Computed values

DFT (r2SCAN) predicts that orthorhombic Y₂Sb (yttrium antimonide) (Pnma) has a density of states within about 0.4 eV of the Fermi level of 0.953 states/eV per atom. rMGGAC gives the (101) surface plane of tetragonal NaBeP (sodium beryllium phosphide) (P4/nmm) (13.0 Å thick layer) a computed smallest direct gap of 1.304 eV. DFT (r2SCAN) gives the (10-10) surface of CsIBr2 (R-3m) (7.4 Å film) an electron affinity of 4.1 eV. hybrid DFT (HSE06) predicts that orthorhombic La-Pt-Pd compound La₄PtPd₃ (Pmm2) has a density of states within about 0.4 eV of the Fermi level of 0.617 states/eV per atom. hybrid DFT (HSE06) predicts that a (001) film of Rh-Pt compound RhPt₂ (approximately 12 Å thick, with Ir on the outermost Pt sites) has a density of states within about 0.2 eV of the Fermi level of 1.186 states/eV per atom. vdW-DF2 gives the (110) surface plane of orthorhombic Fe-Co-Ni compound Fe₂CoNi (Pmmm) (8.1 Å thick layer) a magnetic moment of 1.9 μB/atom. DFT (PBEsol) gives Si substituting for Ge (site 1 of 2) in GeS2 (Fdd2) (1 in 12) a substitution energy of -1.0 eV. DFT (PBEsol) predicts that the (100) surface plane of triclinic Rh-Pd compound Rh₂Pd₁₃ (P-1) (9.0 Å thick layer) has a work function of 5.0 eV. SG4 predicts that the (0001) surface plane of hexagonal Ca-Mg-Cu compound CaMg₃Cu₃ (P6₃/m) (8.4 Å thick layer) (remark: doubtful) has a density of states within about 0.2 eV of the Fermi level of 0.443 states/eV per atom. DFT (PBEsol) predicts that MgZn2S2Se (Imm2) has a volume of 21 Å³/atom. DFT (PBEsol) gives the (001) surface of CrB4 (Pnnm) (7.1 Å film) a density of states within about 0.2 eV of the Fermi level of 0.359 states/eV per atom, a spin polarisation near the Fermi level of -7.97 % and a largest spin moment on one atom of 0.693 μB. DFT (r2SCAN) gives tetragonal Hf-Ru-Sn compound Hf₄Ru₅Sn (P4/mmm) a lattice constant a of 3.234 Å, a lattice constant c of 16.02 Å, a density of 13.27 g/cm³, a mean distance to the nearest neighbour of 2.788 Å and a shortest distance between two atoms of 2.778 Å. hybrid DFT (HSE06) predicts that a Ga(Si) center (site 1 of 3) in trigonal ZrTi₂Pt₃Si₃ (zirconium titanium platinum silicide) (P3m1) (1-in-12 replacement) (remark: doubtful: it includes the strain energy of another functional's geometry) has a substitution energy of 1.0 eV. hybrid DFT (HSE06) gives the (101) surface plane of tetragonal iron diindium tetrasulfide (I-42m) (9.9 Å thick layer) a magnetic moment of 0.6 μB/atom. DFT (PBEsol) predicts that the (101) surface plane of tetragonal Nb-Mo-Fe compound Nb₅Mo₄Fe (P4/mmm) (9.3 Å thick layer) has a mean distance to the nearest neighbour of 2.587 Å, a distance between the film's outermost nuclei of 8.392 Å and a shortest distance between two atoms of 2.298 Å. r2SCAN+D4 gives an As(S) center (site 2 of 3) in monoclinic ordered CdS₀.₆Te₀.₄ (Cm) (1-in-9 replacement) (remark: doubtful: the moment doesn't fit the electron count, so bands are partly filled on this k-mesh) a net spin moment of the cell of 0.555 μB and a largest spin moment on one atom of 0.146 μB. DFT (PBEsol) gives a neutral Ru(Co) center in cubic Mn-Ru-Co-Sn compound MnRuCoSn (F-43m) (32-atom simulation cell) a density of states within about 0.4 eV of the Fermi level of 0.694 states/eV per atom, a spin polarisation near the Fermi level of 68.38 %, a net spin moment of the cell of 31.63 μB and a largest spin moment on one atom of 3.162 μB. DFT (r2SCAN) predicts that a neutral Ti(S) center (3-fold site) in a sheet of titanium trisulphide (32-atom simulation cell) (remark: doubtful) has an ionization potential of 5.0 eV. hybrid DFT (HSE06) gives orthorhombic HfTi₂Se (hafnium titanium selenide) (Cmcm) a computed band gap of 0.0 eV. DFT (PBEsol) predicts that Cu substituting for Co (14-fold site) in Hf2ZrCo3 (P4/mmm) (1 in 12) has a substitution energy of 0.4 eV. hybrid DFT (HSE06) predicts that the (110) surface of CoCu3Al (I4mm) (7.5 Å film) (remark: doubtful: the result may owe much to the strain of another method's geometry) has a magnetic moment of 0.4 μB/atom. DFT (r2SCAN) gives a C(O) center in rhombohedral Zr₆NO (R32) (1-in-4 replacement) (remark: doubtful: a label or description may not fit the structure that was computed) a lattice constant a of 5.669 Å, a lattice constant c of 31.54 Å, a mean distance from the doped site to its 6 nearest neighbours of 2.282 Å and a change in volume per atom of 0.871 %. optB88-vdW predicts that rhombohedral Hf-V-Rh compound Hf₂V₃Rh (R-3m) has a density of states within about 0.4 eV of the Fermi level of 0.949 states/eV per atom. OFR2 gives a Mo(W) center (next to 6 Si, 2 Ti and 4 W) in orthorhombic W₂Ti₃V₃Si₈ (tungsten titanium vanadium silicide) (Pmm2) (1-in-4 replacement) a density of states within about 0.4 eV of the Fermi level of 0.576 states/eV per atom.